BiSbTe3 (P2/m), Cl at the Te position, ordered-alloy host, Wyckoff position 1e, coordinated by 2 Sb and 4 Bi (mean bond length 3.23 Å), elemental reservoirs by r²SCAN+rVV10 with HSE06 band edges (remark: an unsure finite-size correction; not checked against measurements) -> defect formation energy with EF halfway between the VBM and CBM -1.02 eV, preferred defect charge q with the electron chemical potential at mid-gap 1 e
amorphous HfO2 surface with 6.7 OH groups per nm², band of the Hf-O stretch of OH bonded to two Hf (one mode per cell) at the reacting site after the step O-H* + HfCl4 → O-HfCl3* + HCl, cell area 1.2 nm² by r²SCAN+rVV10 (remark: such values missed their lab check in r2SCAN+rVV10; one small patch, and a learned potential made the glass; the product may have lower forms; less sure, as it couples to atoms that were held) -> band position (harmonic approximation) 541 cm-1, harmonic band position after H → D exchange 503 cm-1
Ta2N (P-31m), Br trapped at a vacancy of N, the lowest of the inequivalent N sites by PBEsol on rescaled r²SCAN geometries (remark: not checked against measurements; the lowest interstitial has a host atom off its site, which may take a high barrier to reach; in the undisturbed crystal it would dissolve less, bind to vacancies more strongly and perhaps move faster; the small cell strains the interstitial, raising its energy) -> log₁₀ cv for 50% Br trapping at 100 °C (cv in vacancies per host atom) -31.9, log₁₀ cv for 50% Br trapping at 400 °C (cv in vacancies per host atom) -17.6, log₁₀ cv for 50% Br trapping at 800 °C (cv in vacancies per host atom) -10.9
SiH2I2 on clean MgO(100), molecular adsorption, coverage 0.71 nm⁻² by HSE06-D3//r²SCAN+rVV10 (remark: not checked against measurements) -> adsorption energy, defined as E(adsorbate/surface) − E(surface) − E(free adsorbate) -2.00 eV
aqueous cleavage of the Si-Si bond of SiH-Si at a corner of a ten-atom cage cut from silicon and capped with H, as on a (111) face (a cluster model of silicon) by water (helped by NH3), adduct-free direct pathway, 1 M etchant, 3 added explicit waters by ωB97M-V/SMD//B3LYP-D4 (remark: this method missed its lab check; the change with temperature is unreliable) -> maximum Gibbs energy rise from the reactants or any minimum to a later transition state at 80 °C 99.4 kJ/mol, log10 of the reaction rate per bond in 1/s from the Eyring equation at 80 °C with 1 M etchant -1.8
the aqueous cleavage of the Si-Ge bond of Si(OH)3-GeH3 (a cluster model of SiGe) by OH⁻ with N(CH3)4⁺, 3 further explicit waters, etchant at 1 mol/L, its parts already together, associative path by ωB97M-V/C-PCM//B3LYP-D4 (remark: this method missed its lab check) -> G(reactant complex) − G(separated reactants) at 25 °C -37.6 kJ/mol, free energy of the Si–O bond-forming transition state TS1 relative to the isolated reactants at 25 °C 25.6 kJ/mol, Gibbs free energy of the first intermediate (adduct) relative to the separated reactants at 25 °C -11.1 kJ/mol, G(TS2) − G(separated reactants) for the Si–Ge bond-breaking step at 25 °C -7.9 kJ/mol, Gibbs energy of the 2nd intermediate with respect to the infinitely separated reactants at 25 °C (bond ruptured, new group attached to the centre) -69.0 kJ/mol, free energy of the third activated complex (H transfer) relative to the sum of the individual reactant free energies at 25 °C -49.4 kJ/mol
hafnium interstitial in amorphous Si3N4, defect charge +4, energetically preferred site of each cell, arithmetic mean over cells by r²SCAN (remark: this method missed its lab check; a learned potential made the glass; the guest binds to a flaw of the glass in some cells) -> distance from Hf to its nearest neighbor 2.00 Å
gaseous SiH(NH2)3, name: triaminosilane by G0W0@ωB97X-D3(BJ)//ωB97X-D3(BJ) -> EB of occupied level 1 (numbered from the HOMO, degenerate levels grouped) 9.5 eV, EB of occupied level 2 (numbered from the HOMO, degenerate levels grouped) 9.9 eV, EB of occupied level 3 (numbered from the HOMO, degenerate levels grouped) 10.7 eV, EB of occupied level 4 (numbered from the HOMO, degenerate levels grouped) 12.6 eV, EB of occupied level 5 (numbered from the HOMO, degenerate levels grouped) 13.9 eV, EB of occupied level 6 (numbered from the HOMO, degenerate levels grouped) 14.4 eV
SiF* on Ir(100), surface cell area 1.19 nm² by RPBE//rev-vdW-DF2 (remark: a forced packing, past saturation) -> adlayer energy of formation normalized per adsorbate, 13.4 adsorbates per nm², reference gases HF, SiH4 and H2 -2.29 eV
amorphous Ga-Zn oxide (Ga:Zn = 1:1), O atom (bonded to 2 Ga and 1 Zn; 2.91 Å from the defect) at an O vacancy (charge +2; the missing O was bonded to 3 Ga; nearest metals Ga at 1.8 Å, Ga at 2.2 Å, Ga at 2.5 Å, Zn at 2.9 Å and Zn at 3.8 Å) by LAK on r²SCAN geometries (remark: such values missed their lab check; a learned potential made the glass; includes a lasting rearrangement of the glass) -> electric quadrupole coupling constant C_Q of the O-17 nucleus 3.42 MHz
monoclinic ZrO2, Cl-Ta pair (Cl_O–Ta_Zr), charge -1, spin 1/2, on the O site with 3 Zr at a mean 2.09 Å, about C1 symmetry, nucleus: O with 3 Zr at 2.12 to 2.18 Å and 1 Ta at 2.19 Å, 2.19 Å from the atom with the most spin by DD-PBE0 on HSE06 geometries (remark: this charge is never the stable one) -> ¹⁷O A_iso -2.04 MHz, electron–nuclear dipolar coupling constant T for ¹⁷O (A∥ = A_iso + 2T) -5.69 MHz, eQV_zz/h at the ¹⁷O nucleus -0.76 MHz, integrated spin magnetization in the atom's Voronoi volume 0.055 electrons
Nb in place of one Al atom 5.7 Å below the Al-terminated NiAl(100) surface by BEEF-vdW on rescaled rev-vdW-DF2 geometries (remark: the same calculation in rev-vdW-DF2 missed its lab check on pure metals; the clean slab may be magnetic) -> substitutional formation energy E_form (Nb supplied by solid niobium, Al removed to solid aluminum) 1.69 eV